| formula | space group | case | method | result |
|---|---|---|---|---|
| tetragonal ThAu2Al2 | P4/nmm, tetragonal | - | optB86b-vdW | density of states within about 0.2 eV of the Fermi level 0.410 states/eV per atom |
| Sn2PbSi | P-4m2 | on the lattice of Sn2GeSi | DFT (PBEsol) | mean distance to the nearest neighbour 2.573 Å; mean distance from the Pb site to its 4 nearest neighbours 2.725 Å |